DFT results

Zn5S2Se2Te in R3m by MACE-MPA-0 (machine-learned potential) → C44 20.36 GPa, Poisson's ratio (Hill) 0.307, longitudinal sound velocity vl (polycrystalline) 4.280 km/s, transverse sound velocity vt of the polycrystalline aggregate 2.258 km/s, Debye temperature from elastic wave velocities 262.7 K